Compound & Space group & Case & Method & Remark & Impurity–vacancy binding energy (positive if attractive) [eV] \\
\hline
OsAl & No. 221 & vacancy-assisted Ca migration, Os-site substitutional–vacancy pair, vacancy also on the Os site & r²SCAN & not checked against measurements & 0.47 \\
NbAl₃ & No. 139 & vacancy-assisted Na migration, Al-site substitutional–vacancy pair, vacancy also on the Al site & PBEsol on r2SCAN geometries & not checked against measurements & -0.09 \\
Ru₂Al₃ & No. 139 & vacancy-assisted Re migration, Ru-site substitutional–vacancy pair, vacancy also on the Ru site & PBEsol on r2SCAN geometries & not checked against measurements & 0.27 \\
RhAl & No. 221 & vacancy-assisted Sb migration, Al-site substitutional–vacancy pair, vacancy also on the Al site & RPBE on r2SCAN geometries & not checked against measurements & 0.63 \\
NbSi₂ & No. 180 & vacancy-assisted Ni migration, Si-site substitutional–vacancy pair, vacancy also on the Si site & optB86b-vdW on r2SCAN geometries & not checked against measurements & -0.08 \\
NiSi₂ & No. 225 & vacancy-assisted Au migration, Si-site substitutional–vacancy pair, vacancy also on the Si site & RPBE on r2SCAN geometries & not checked against measurements & -0.24 \\
NbC & No. 225 & vacancy-assisted Pt migration, C-site substitutional–vacancy pair, vacancy also on the C site & RPBE on r2SCAN geometries & not checked against measurements; the ideal crystal is unstable in this method & 0.02 \\
W & No. 229 & vacancy-assisted La migration, W-site substitutional–vacancy pair, vacancy also on the W site & RPBE on r2SCAN geometries & not checked against measurements; may not be converged with the cell's size & 1.61 \\
Ti₂AlN & No. 194 & vacancy-assisted Sn migration, Al-site substitutional–vacancy pair, vacancy also on the Al site & optB86b-vdW on r2SCAN geometries & not checked against measurements & 0.25 \\
RuAl & No. 221 & vacancy-assisted Sb migration, Al-site substitutional–vacancy pair, vacancy also on the Al site & optB86b-vdW on r2SCAN geometries & not checked against measurements; a structure wasn't relaxed in its final electronic state; the vacancy wasn't relaxed in its final electronic state; in the lowest pair an atom of Ru has filled the Al vacancy and left its own site empty & 0.27 \\
MoP & P-6m2 & Au migration by the vacancy mechanism, on Mo's site, paired with a vacancy of Mo & RPBE on r2SCAN geometries & not checked against measurements; a structure wasn't relaxed in its final electronic state & 0.35 \\